Computed values

| crystal | space group | case | method | remark | result |
|---|---|---|---|---|---|
| hcp Ca | - | monocrystalline, zero surface specularity, mean over crystallographic orientations | RPBE + a Boltzmann size-effect model | not checked against measurements | resistivity of a 5 nm wide square wire at 295 K 47.5 μΩ·cm; resistivity of a 10 nm wide square wire at 295 K 28.2 μΩ·cm; resistivity of a 20 nm wide square wire at 295 K 18.2 μΩ·cm; resistivity of a 50 nm wide square wire at 295 K 11.9 μΩ·cm |
| glassy HfO2 | - | one N2 molecule | r²SCAN+rVV10 | not checked against measurements; a learned potential made the glass; for the intact gas, which may also react with the glass | insertion energy at the most favorable site (from the gas phase, negative when bound, median across 5 cells) 1.33 eV; zero-point-corrected solution energy at the lowest-energy site (gas-phase reference, negative when bound, median over 5 cells) 1.41 eV |
| hexagonal MoP | P-6m2 | isolated [0001] nanowire with a diameter of 1.56 nm, made, 42-atom Mo21P21 repeat unit, axial transport at 300 K | PBEsol + non-self-consistent spin-orbit coupling on rescaled r²SCAN geometries | not checked against measurements; functionals differ widely on its moments; its moments gain little, and may vanish with more k-points; the k-mesh may miscount a channel; run without spin, though it may be magnetic | ballistic conductance G with a rigid -0.2 eV shift of the Fermi level 15.2 G₀; ballistic conductance G with a rigid -0.1 eV shift of the Fermi level 15.1 G₀; ballistic conductance G with a rigid +0.1 eV shift of the Fermi level 10.3 G₀; ballistic conductance G with a rigid +0.2 eV shift of the Fermi level 11.3 G₀ |
| MnP-type RhSb | - | after r2SCAN structural relaxation, unit cell with b < a < c | r²SCAN + Boltzmann transport with a constant mean free path | not checked against measurements | transverse Lorentz-force magnetoresistance Δρ/ρ (mean over three axes, B × MFP = 100 T nm) 1.3 %; transverse Lorentz-force magnetoresistance Δρ/ρ (mean over three axes, B × MFP = 1000 T nm) 39 %; orbital magnetoresistance with field parallel to current (average of three axes, B times mean free path = 100 T nm) 0.58 %; orbital magnetoresistance with field parallel to current (average of three axes, B times mean free path = 1000 T nm) 11 % |
| the reaction Ta(N(CH3)2)(NH2)* → Ta(N(CH3)2)(NH)* + H* on N-terminated ε-TaN(10-11) | - | - | harmonic transition-state theory on RPBE//rev-vdW-DF2 | - | log10 of the forward rate coefficient in s⁻¹ at 200 °C 9.3; log10 of the forward rate coefficient in s⁻¹ at 300 °C 10.2; log10 of the forward rate coefficient in s⁻¹ at 400 °C 10.8; lg(k_rev/s⁻¹) at 300 °C, site-normalised, unit coverages 2.3 |
| thermal ALD of RuAl on Al-terminated RuAl(100) from Ru(tmm)(CO)3, then Al(CH3CH(CH2)CH3)3 | - | doses: 10 Pa for 2 s then 100 Pa for 10 s, with 5 s purges, tmm: trimethylenemethane | a mean-field microkinetic model on optB88-vdW//rev-vdW-DF2 (worse than guessing on published processes) | this model missed its lab check; growth from the precursor alone may be false; the model has no sink for the precursor's carbon, so any that stays limits growth; the cycles deposit an excess of the co-reactant's metal, off the film's composition, with solid Al2O3 favoured; the co-reactant alone keeps depositing its own metal | net Al GPC at 400 °C 840000 atoms/nm²; net Ru GPC at 400 °C 0.31 atoms/nm² |
| Pca2_1 Hf0.5Zr0.5O2 (101) slab in vacuum (6 cation layers) | - | polar c axis, layer-by-layer Hf/Zr ordering, no adsorbates | one-shot HSE06 on r²SCAN+rVV10 orbitals and geometries | not checked against measurements; the k-mesh can miss a band edge | ionization energy at the positive polar face 6.74 eV; ionisation potential at the negatively polarised face 7.65 eV; electron affinity (positive polarization face) 1.83 eV; electron affinity of the negative polar surface 2.73 eV; calculated VBM–CBM gap (counting any surface states) 4.91 eV |
| gas-phase dissociative ionization e⁻ + Si(NMe2)3(OiPr) → Si(NMe2)2(OiPr)⁺ + NMe2 + 2 e⁻ | - | - | B2GP-PLYP-D3(BJ)//ωB97X-D3(BJ) | not checked against measurements | thermochemical threshold at 0 K 9.35 eV |
| elementary step CH3C(O)NC* + * → CH3* + CNCO* on Co(0001) | - | - | harmonic transition-state theory on RPBE//rev-vdW-DF2 | - | log10 of the forward rate coefficient in s⁻¹ at 200 °C -11.4; log10 of the forward rate coefficient in s⁻¹ at 300 °C -7.3; log10 of the forward rate coefficient in s⁻¹ at 400 °C -4.3; lg(k_rev/s⁻¹) at 300 °C, site-normalised, unit coverages -3.1 |
| single Ni atom adsorbed on Ta(110) | - | - | GGA-PBEsol | the same calculation in r2SCAN+rVV10 missed its lab check on barriers | lowest hopping diffusion barrier 0.507 eV |
| hexagonal InN | - | H(i) defect, q = +1, without phonon-carrier scattering, orientational average | HSE06 (partly with r²SCAN force constants) + T-matrix and Boltzmann transport | the same calculation in r2SCAN missed its lab check on dopants that give free carriers; the defect's scattering is probably a little low; from a small supercell, whose images affect the defect strongly; rough, as an atom is too loosely held to be harmonic | critical defect concentration for a 10% drop in κ_L at 300 K 7.9e+18 per cm³; critical defect concentration for a 50% drop in κ_L at 300 K 1.1e+20 per cm³ |
| amorphous SiO2 with 4.1 OH groups per square nanometer and the Mo(CO)5 adsorbate left when Mo(CO)6 reacts and CO leaves | - | reaction Mo(CO)5* + H2 → Mo(CO)4(H2)* + CO, 1.45 nm² supercell, gas pressure 10 Pa | transition-state theory on optB88-vdW//r²SCAN+rVV10 | not checked against measurements; a higher saddle may lie on the way; an unconfirmed saddle; from a constrained structure, not a true saddle; one patch of a glass that a learned potential made; the slab has a lower form | log10 of the net turnover frequency in s⁻¹ at 150 °C, neglecting competing reactions -10.3; log10 of the net turnover frequency in s⁻¹ at 250 °C, neglecting competing reactions -7.6; log10 of the net turnover frequency in s⁻¹ at 350 °C, neglecting competing reactions -5.8; log10 of the net turnover frequency in s⁻¹ at 450 °C, neglecting competing reactions -4.5 |
| 0.25 ML O(hcp)/Ru(0001)-(2×2) | - | surface Ru atom (bonded to 9 Ru, and to O of the adsorbate; 1.2 Å below the adsorbate-free surface's top heavy atom) beside intact adsorbed tBuCOOH, areal coverage of 0.99 per square nanometer | PBEsol ΔSCF on r²SCAN+rVV10 geometries | its lab check passed, but had no case like this | E_B(Ru 3d5/2) (E_F = 0, calibrated to one experimental line) 279.81 eV; Ru 3d5/2 relative binding energy (substrate line set to zero) -0.19 eV |
| amorphous InGaZnO4 (cooled at 3 K/ps) | - | metal with a share of the trapped electrons at an O vacancy (charge 0) | LAK ΔSCF on r²SCAN geometries | not checked against measurements; a learned potential made the glass; some sites may ionize in a larger cell; some sites include a lasting rearrangement of the glass | average In 3d chemical shift at 18 indium sites from the mean indium binding energy in the defect-free film -0.35 eV; ΔE_B(In 3d) relative to the In average in the defect-free film (minimum of 18 In sites) -0.82 eV; ΔBE(In 3d) relative to the In mean in the defect-free film (max of 18 In sites) 0.06 eV; site-to-site variation (1σ) in the In 3d core-level shift across the 18 sites where the atom in question is In 0.30 eV; ΔE_B(In 3d) relative to the In average in the defect-free film (mean of the 8 sites coordinated to 4 O) -0.30 eV; ΔE_B(In 3d) relative to the In average in the defect-free film (mean of the 8 sites coordinated to 5 O) -0.45 eV |
| α-BeO | - | Li(Be) defect, q = -1, without phonon-carrier scattering, orientational average | PBEsol (partly with r²SCAN force constants) + T-matrix and Boltzmann transport | the same calculation in r2SCAN missed its lab check on dopants that give free carriers; the defect's scattering is probably a little low | 300 K lattice thermal conductivity at a defect density of 1E17 cm-3 371 W m-1 K-1; k_L (300 K, defect conc. 1e18 cm⁻³) 369 W m-1 K-1; κ_lat(300 K) at a defect concentration of 1×10¹⁹ cm⁻³ 349 W m-1 K-1; κ_latt(300 K) at a defect concentration of 1×10²⁰ cm⁻³ 245 W m-1 K-1; phononic thermal conductivity at 300 K with 1 × 10²¹ defects per cubic centimetre 105 W m-1 K-1 |
| dissociative ionization of gaseous IrBr(CO) into Ir(CO) + Br⁺ + 2 e⁻ by electron impact | - | - | r²SCAN-D4//ωB97X-D3(BJ) | not checked against measurements | thermochemical threshold at 0 K 14.81 eV |